First-principles data

crystal & symmetry & method & remark & result \\
\hline
Sr2RhIrO6 & C2/m & r2SCAN & - & largest spin magnetic moment in an atom-centered sphere 0.71 μ_B \\
LaYIr$_2$Ge$_4$ & Immm & r2SCAN & - & mean ε2 over 800–2500 nm (interband only, no Drude term) 25 \\
Cu2C5NH4SCl & Pc & r2SCAN & - & effective hole mass along a direction 6° from the a axis 0.53 m₀; effective mass of holes at 6° to the ab-plane normal 3.5 m₀; b-axis hole effective mass 20 m₀ \\
Rb$_3$TeF$_8$ & I$\bar{4}$2m & r2SCAN & - & splitting between the top valence band and the next same-spin band 2.16 eV \\
NbMo$_2$Fe$_9$ & R$\bar{3}$m & r2SCAN & - & E$_f$ 0.17 eV per atom \\
PbEu$_3$I$_8$ & P3m1 & r²SCAN+rVV10 & - & distance between the nearest europium and iodine atoms 3.23 Å; distance between the nearest lead and iodine atoms 3.24 Å \\
YNiRu$_2$Ga$_4$ & R$\bar{3}$m & r2SCAN & - & interband ε$_2$ at 3 eV 9.9; interband ε$_2$ at 5 eV 7.7 \\
MoCoZn$_2$ & P4mm & r2SCAN & - & net magnetic moment μ 0.00 Bohr magnetons per atom \\
Ni$_7$(PO$_4$)$_6$ & P$\bar{1}$ & HSE06 & - & calculated bandgap E$_g$ for a single spin orientation 4.65 eV \\
Rb4Cd3F10 & I4/mmm & r²SCAN + spin-orbit coupling & - & spin-orbit-induced spin splitting in the valence band 0.00 meV; linear spin-splitting coefficient for holes 0.00 eV Å; conduction band spin-splitting energy 0.00 meV; conduction band spin splitting parameter α$_c$ 0.00 eV Å \\
Cd(HF$_2$)$_2$ & Fddd & r2SCAN & - & b-axis hole effective mass 4.2 m₀; effective mass of holes in the a direction 10 m₀; m$_h$* (∥ c) 18 m₀ \\
LiCaWF$_8$ & I$\bar{4}$ & r²SCAN+U & - & conduction-band effective mass 5.90 m₀ \\
VFeRuZn & F$\bar{4}$3m & r2SCAN & - & interband ε$_2$ at 0.5 eV 63; interband ε$_2$ at 0.75 eV 54; interband ε$_2$ at 1 eV 62; interband ε$_2$ at 1.25 eV 48; interband ε$_2$ at 1.5 eV 42; interband ε$_2$ at 2 eV 33 \\
beta-Li$_2$Te$_2$O$_5$ & - & r2SCAN & - & calculated minimum vertical band gap in the presence of SOC 3.42 eV \\
Mn$_3$(PO$_4$)$_2$ & P$\bar{1}$ & r²SCAN+U & - & effective hole mass along a direction 6° from the a axis 11 m₀; hole effective mass at 17° from [1$\bar{1}$$\bar{1}$] 41 m₀ \\
Ba$_2$Nb$_3$WO$_{12}$ & R$\bar{3}$m & r²SCAN+U & - & valence-band hole effective mass within the ab plane 13 m₀; m$_h$* (∥ c) 25 m₀ \\
NaAlTe$_2$ & I$\bar{4}$2d & r²SCAN+rVV10 & - & calculated lowest direct bandgap 2.83 eV; bandgap calculated with spin–orbit coupling (SOC) 2.67 eV \\
BaNiN & P4$_2$/mmc & HSE06 & - & calculated E$_{gap}$ 0.00 eV \\
Ba$_2$AuS & Pmmn & r²SCAN+rVV10 & - & intensity reflection coefficient at 450 nm 14 %; intensity reflection coefficient at 550 nm 9 %; intensity reflection coefficient at 633 nm 11 %; intensity reflection coefficient at 650 nm 18 % \\
AgCu$_2$GaS$_4$ & I$\bar{4}$2m & r2SCAN & metallic, and in good metals electrons carry most of the heat & κ$_e$ (Wiedemann–Franz, 300 K) 16 W/(m·K); B/G 4.60; longitudinal sound velocity 4.70 km s⁻¹; transverse speed of sound 1.93 km s⁻¹; Debye sound velocity v$_D$ 2.19 km s⁻¹; Θ$_D$ 243 K; κ$_{ph}$,min 0.66 W/(m·K) \\
MnSb$_2$O$_6$ & C2/m & r²SCAN+U & - & Mn-site μ$_{spin}$ magnitude (incl. SOC) 4.04 μ_B \\
Yb2HfH8 & Imm2 & r2SCAN & - & mean Yb Bader volume 14.3 Å3; mean Hf Bader volume 12.6 Å3; mean H Bader volume 7.0 Å3 \\
Cu$_7$ZnSi$_2$ & I4/mmm & r2SCAN & - & interband ε$_2$ at 3 eV 5.2; interband ε$_2$ at 5 eV 6.7 \\
Ba$_7$Fe$_7$F$_{34}$ & C2/m & r²SCAN+U & - & hydrostatic pressure coefficient of the energy gap -51.2 meV/GPa; calculated ∂E$_g$/∂(ln V) 2.92 eV; calculated V(∂E$_g$^dir/∂V) 2.92 eV; d ln M/d ln V 0.01; bulk modulus of elasticity 57.0 GPa \\